DFT results

r2SCAN gives Ni at the (11-24)[1-100] symmetric tilt grain boundary in hcp Ru (one solute atom per 0.65 nm²) (remark: this method missed its lab check) a ΔE_seg for the most stable segregation site, bulk Ru substitutional reference (negative = attractive) of -0.37 eV.